bare Ru(0001) versus amorphous Si3N4 with 4.3 NH2 and 4.3 NH per nm², initial uptake of bis(2,4-dimethylpentadienyl)ruthenium after the inhibitor (dimethylamino)trimethylsilane (100 Pa; a layer with a one-molecule gap in each cell wherever it stays), precursor at 10 Pa / transition-state theory on rev-vdW-DF2//r²SCAN+rVV10 (no better than guessing on published processes) (remark: this method missed its lab check on sticking probabilities; first steps on ideal surfaces, not a film's selectivity; one patch of a glass that a learned potential made; the slab has a lower form; this approach missed its lab check on selectivity; uptake on Ru(0001) may be too high) / log10 of the uptake rate on Ru(0001) over that on Si3N4 (150 °C): 13.0 / log10 of the uptake rate on Ru(0001) over that on Si3N4 (250 °C): 10.3 / log10 of the uptake rate on Ru(0001) over that on Si3N4 (350 °C): 9.2